First-principles data

bare TiN(100), reaction [C4H9S]* + ZnEt2 → Et* + [C4H9S]ZnEt (ZnEt2 = diethylzinc) at a full inhibitor layer of butanethiol (bound by BuSH → C4H9S* + ½ H2; 5.6 per nm²), less one molecule per cell,, 1.78 nm² cell; r2SCAN+rVV10 (remark: the reference layer relaxed to a lower form); transition-state Zn–S distance (reacting atoms) 2.40 Å; transition-state C–Ti distance (reacting atoms) 2.38 Å; transition-state Zn–C distance (reacting atoms) 2.14 Å
a-HfO$_2$ (6.7 OH/nm²), trimethylgallium adsorbed on a full inhibitor layer of (dimethylamino)trimethylsilane (bound by SiMe3(NMe2) + H* → SiC3H9* + C2H7N; 2.5 per nm²), less one molecule per cell,, simulation cell cross-section 1.19 nm²; rev-vdW-DF2//r2SCAN+rVV10 (remark: not checked against measurements; one patch of a glass that a learned potential made); adsorption energy for molecular (undissociated) adsorption, negative if favorable -0.83 eV
Si(100)-(2×1), with one NH2 and one H on each dimer, and every NH2 on the same side of the row, reaction Si-H* + Hf(NEtMe)4 → Si-Hf(NEtMe)3* + HNEtMe (Hf(NEtMe)4 = tetrakis(ethylmethylamido)hafnium), 1.18 nm² cell; HSE06-D3(BJ)//r2SCAN+rVV10 (remark: not checked against measurements); reaction energy with the products still adsorbed, referenced to the separated reactants -0.50 eV; reaction energy to the fully separated products, referenced to the separated reactants -0.22 eV; reaction energy between isolated reactants and isolated products, surface annealed -0.63 eV; energy required to desorb the gaseous product 0.29 eV
clean ruthenium (0001) surface, reaction RuO4 → RuO3* + O* at a full inhibitor layer of 1-hexyne (bound by BuCCH → C6H9* + ½ H2; 6.3 per nm²), simulation cell cross-section 1.57 nm²; optB88-vdW//r2SCAN+rVV10 (remark: not checked against measurements; a higher saddle may lie on the way; the top may be a constrained point on the way into the layer; the top of the way in, as none of the reaction's own was located); TS energy relative to separated reactants 1.98 eV; increase in TS energy caused by the inhibitor, relative to the uninhibited surface, each at its best site 6.54 eV
clean copper (100) surface, reaction MoCl5 → MoCl4* + Cl* at a full inhibitor layer of aniline (bound by aniline → C6H6N* + ½ H2; 3.9 per nm²), 10 Pa gas pressure, 1.01 nm² cell; transition-state theory on optB88-vdW//r2SCAN+rVV10 (remark: not checked against measurements; from a constrained structure, not a true saddle; the adsorbed precursor is ionized, so this holds only at about one per cell; the inhibitors move aside, over an unknown barrier; the top may be a constrained point on the way into the layer; with estimated vibrations); Arrhenius activation energy of the reaction from the adsorbed state at 400 °C 1.56 eV; log10 k$_{fwd}$ (k$_{fwd}$ in s⁻¹, adsorbed reactant) at 400 °C 1.2; log10 of the forward rate per site in s⁻¹ at 400 °C, ignoring the reverse reaction -3.3
a-SiO$_2$ (4.1 OH/nm²), reaction O-H* + Ru(EtCp)2 → O-Ru(EtCp)* + EtCpH (Ru(EtCp)2 = bis(ethylcyclopentadienyl)ruthenium) at a full inhibitor layer of (dimethylamino)dimethyl(octyl)silane (bound by SiMe2(nOct)(NMe2) + H* → SiC10H23* + C2H7N; 2.8 per nm²), less one molecule per cell,, simulation cell cross-section 1.45 nm²; ωB97M-V//r2SCAN+rVV10 (remark: not checked against measurements; one patch of a glass that a learned potential made; the reference layer relaxed to a lower form; the slab has a lower form); reaction energy with the products still adsorbed, referenced to the separated reactants 0.91 eV
a-Al$_2$O$_3$ (7.2 OH/nm²), reaction O-H* + MoO2Cl2 → O-MoO2Cl* + HCl at a full inhibitor layer of octylphosphonic acid (bound by OctPO3H2 → OctPO3H2*; 4.5 per nm²), less one molecule per cell,, 10 Pa gas pressure, 1.11 nm² cell; transition-state theory on ωB97M-V//r2SCAN+rVV10 (remark: not checked against measurements; from a constrained structure, not a true saddle; one patch of a glass that a learned potential made; the reference layer relaxed to a lower form; the slab has a lower form; the top may be a constrained point on the way into the layer; with estimated vibrations); log10 k$_{fwd}$ (k$_{fwd}$ in s⁻¹, adsorbed reactant) at 400 °C 4.1
bare W(110), reaction MoCl5 → MoCl4* + Cl* at a full inhibitor layer of (3-aminopropyl)triethoxysilane (bound by APTES → SiC7H18NO2* + C2H5O*; 1.3 per nm²), less one molecule per cell,, 1.48 nm² cell; rev-vdW-DF2//r2SCAN+rVV10 (remark: not checked against measurements; its electronic state is in doubt); activation barrier from the adsorbed state 0.08 eV
hydroxylated (0001) face of hexagonal La$_2$O$_3$ at an areal OH density of 10.0 nm⁻², reaction [C6H6N]* + MoO2Cl2 → Cl* + [C6H6N]MoO2Cl at a full inhibitor layer of aniline (bound by aniline + OH* → C6H6N* + H2O; 3.3 per nm²), less one molecule per cell,, simulation cell cross-section 1.20 nm²; HSE06-D3(BJ)//r2SCAN+rVV10 (remark: not checked against measurements; the slab has a lower form; the surface has many forms, and lower ones may exist); reaction energy to the fully separated products, referenced to the separated reactants -0.75 eV
clean molybdenum (110) surface, reaction InCp → C5H4In* + H* (by C-H scission; InCp = (cyclopentadienyl)indium) at a full inhibitor layer of aniline (bound by aniline → C6H6N* + ½ H2; 2.6 per nm²), simulation cell cross-section 1.54 nm²; r2SCAN+rVV10 (remark: an unconfirmed saddle; the inhibitors move aside, over an unknown barrier); transition-state C–H distance (reacting atoms) 1.26 Å; transition-state H–Mo distance (reacting atoms) 1.92 Å; transition-state C–Mo distance (reacting atoms) 2.45 Å
β-Si$_3$N$_4$(0001) covered with Cl (6.0 nm⁻²) and NH (6.0 nm⁻²), reaction N-H* + RuCp2 → N-Ru(C5H5)* + CpH (RuCp2 = bis(cyclopentadienyl)ruthenium), 10 Pa gas pressure, 1.50 nm² cell; transition-state theory on r2SCAN+rVV10 (remark: this method missed its lab check on sticking probabilities; a higher saddle may lie on the way); log₁₀ of the net reaction rate per surface site (s⁻¹) at 150 °C, side reactions ignored -51.6; log₁₀ of the net reaction rate per surface site (s⁻¹) at 250 °C, side reactions ignored -41.7; log₁₀ of the net reaction rate per surface site (s⁻¹) at 350 °C, side reactions ignored -34.9; log₁₀ of the net reaction rate per surface site (s⁻¹) at 450 °C, side reactions ignored -30.0
OH-terminated disordered RuO$_2$ layer on Ru(0001) at 3.8 OH/nm², modelling native ruthenium oxide, reaction O-H* + Ru(EtCp)2 → O-Ru(EtCp)* + EtCpH (Ru(EtCp)2 = bis(ethylcyclopentadienyl)ruthenium) at a full inhibitor layer of pyridine (bound by pyridine → pyridine*; 1.9 per nm²), 10 Pa gas pressure, 1.57 nm² cell; transition-state theory on r2SCAN+rVV10 (remark: not checked against measurements; an unconfirmed saddle; one patch of a glass that a learned potential made; the reference layer relaxed to a lower form; with estimated vibrations); log10 of the prefactor of the reaction from the adsorbed state in s⁻¹ at 250 °C 12.6; log10 k$_{fwd}$ (k$_{fwd}$ in s⁻¹, adsorbed reactant) at 250 °C -3.7
AlN(0001), with NH2 on three in four of the top Al atoms and NH3 on the rest, carrying the product of Mo(cht)(CO)3 → Mo(cht)(CO)2* + CO, H2 adsorbed, 1.00 nm² cell; ωB97M-V//r2SCAN+rVV10 (remark: not checked against measurements; the polar slab has an unscreened field); adsorption energy for molecular (undissociated) adsorption, negative if favorable -0.10 eV
hydroxylated monoclinic ZrO2(-111), with 4.5 bridging OH per nm², carrying the product of Ru(chd)(CO)3 → Ru(chd)(CO)2* + CO, reaction Ru(chd)(CO)2* + H2 → Ru(chd)(CO)2(H2) (which leaves the surface), 10 Pa gas pressure, 1.33 nm² cell; transition-state theory on ωB97M-V//r2SCAN+rVV10 (remark: not checked against measurements); log₁₀ of the net reaction rate per surface site (s⁻¹) at 150 °C, side reactions ignored -4.6; log₁₀ of the net reaction rate per surface site (s⁻¹) at 250 °C, side reactions ignored -2.9; log₁₀ of the net reaction rate per surface site (s⁻¹) at 350 °C, side reactions ignored -1.8; log₁₀ of the net reaction rate per surface site (s⁻¹) at 450 °C, side reactions ignored -0.9
bare Pt(111), reaction C4H10O3P* + H2O → BuPO3H2 + OH* at a full inhibitor layer of butylphosphonic acid (bound by BuPO3H2 → PC4H10O3* + ½ H2; 4.8 per nm²), 1.67 nm² cell, gas at 10 Pa; transition-state theory on optB88-vdW//r2SCAN+rVV10 (remark: r2SCAN+rVV10 missed its lab check on layers' densities and losses; a higher saddle may lie on the way; other bonds change too); log₁₀ of the net reaction rate per surface site (s⁻¹) at 150 °C, side reactions ignored -21.0; log₁₀ of the net reaction rate per surface site (s⁻¹) at 250 °C, side reactions ignored -15.0; log₁₀ of the net reaction rate per surface site (s⁻¹) at 350 °C, side reactions ignored -11.0; log₁₀ of the net reaction rate per surface site (s⁻¹) at 450 °C, side reactions ignored -8.2
clean distorted cubic-phase TaN(100), ethanol adsorbed, 10 Pa gas pressure, 1.54 nm² cell; transition-state theory on optB88-vdW//r2SCAN+rVV10 (remark: not checked against measurements; a structure isn't fully relaxed; its electronic state is in doubt; the ideal slab's distortion is peculiar to this cell); base-10 logarithm of the equilibrium fractional coverage of the intact adsorbate at 250 °C, without reactions -2.0